First-principles data

When the (110) surface of Ba5Ag (P4/mmm) (8.8 Å film) is calculated with r²SCAN+SOC (remark: doubtful: it includes the strain energy of another functional's geometry), the surface energy σ is 0.3 J/m^2.
We ran HSE06 on a C atom occupying an O lattice site (CO) in MgY3O (C2/m) (1-in-7 replacement) and found that its DOS within ~0.4 eV of EF is 0.453 states/eV per atom.
We ran PET-OMat-S (machine-learned potential) on ZrIr2Zn (Fm-3m) and found that its E_form is -0.7 eV atom⁻¹.
When Pd substituting for Rh (next to 1 As, 2 Rh and 5 Sn) in Rh4Sn3As (Pm) (1 in 16) is calculated with AM05, the DOS within ~0.4 eV of EF is 0.413 states/eV per atom.
When a 2D sheet of MnSn2O2Cl2 (C2/m) (2-layer) is calculated with r2SCAN (remark: not the ground state), the maximum local spin moment is 4.294 μB.
We ran r²SCAN+rVV10 on TiPd3 (100) (I4/mmm) (5.8 Å thick film) and found that its surface energy σ is 2.4 J/m^2.
We ran PET-OMat-S+D3(BJ) (machine-learned potential) on In2GeTe (I-42d) (remark: without LO-TO splitting) and found that its highest Γ-point phonon frequency is 236 cm^-1.
We ran PBE0 on a neutral S vacancy (VS) (next to 1 Mg and 3 Zn) in Mg3Zn3S2Te4 (Cm) (36-atom host supercell) and found that its calculated largest energy gap near the Fermi level is 2.941 eV and its calculated HOMO-LUMO energy gap ΔEHL is 2.941 eV.
We ran LDA on an As atom occupying a Se lattice site (AsSe) (site 2 of 2) in a sheet of Mo2SSe2Te (1-in-12 replacement) (remark: doubtful: it includes the strain energy of another functional's geometry) and found that its energy of substitution is 1.7 eV.
When an As atom occupying an O lattice site (AsO) (site 2 of 2) in beta-BeH2O2 (1-in-16 replacement) is calculated with MACE-MPA-0 (machine-learned potential), the energy of substitution is 6.8 eV.
When a W atom occupying a Pu lattice site (WPu) in NaCl-type PuBi (1-in-16 replacement) is calculated with PBEsol, the DOS within ~0.4 eV of EF is 3.633 states/eV per atom, the spin polarization near the Fermi level is 92.41 % and the maximum local spin moment is 5.044 μB.
We ran PET-OMat-S (machine-learned potential) on RuNiAl2 (P4/mmm) and found that its volume is 13 Å^3/atom.
We ran HISS on Sn4SbP2 (10-11) (R-3m) (10.5 Å thick film) and found that its DOS within ~0.2 eV of EF is 0.278 states/eV per atom.
When Rb2PdI6 (101) (I4/m) (19.0 Å thick film) is calculated with HSE06, the surface energy σ is 0.0 J/m^2.
When K2SrZn2Se2S2 (Cm) is calculated with HSE03, the calculated band gap is 2.5 eV.
We ran MACE-MPA-0+D3(BJ) (machine-learned potential) on a neutral Cl vacancy in RbScF2Cl2 (P4/mmm) (24-atom cell, from the pure elements) and found that its energy of formation is 3.9 eV.
When Mo9NiSi6 (C2) is calculated with r2SCAN, the lattice parameter a is 10.72 Å, the lattice parameter b is 9.540 Å and the c is 4.897 Å.
We ran WC on K2AgAuTe2 (11-20) (P-6m2) (7.0 Å thick film) and found that its IP is 4.2 eV.
We ran WC on Cr12AlGaGe2 (Fm-3) and found that its DOS within ~0.4 eV of EF is 0.703 states/eV per atom.
When Y2RuIn3 (10-10) (P63/mmc) (15.0 Å thick film) is calculated with r2SCAN, the DOS within ~0.2 eV of EF is 0.647 states/eV per atom.
We ran HSE06 on ordered Cd0.25Hg0.75Te (Amm2) and found that its calculated largest energy gap near the Fermi level is 0.216 eV and its calculated HOMO-LUMO energy gap ΔEHL is 0.216 eV.
When Ca4Mg (110) (I4/m) (6.8 Å thick film) is calculated with MEAM (force field), the surface energy σ is 0.4 J/m^2.
We ran HSE06 on Zr5AgIn4 (110) (P4/mmm) (8.8 Å thick film) (remark: doubtful: it includes the strain energy of another functional's geometry) and found that its surface energy σ is 1.5 J/m^2.
We ran HSEsol on SrCaSn (110) (F-43m) (13.6 Å thick film) (remark: doubtful: it includes the strain energy of another functional's geometry) and found that its surface energy σ is 0.6 J/m^2.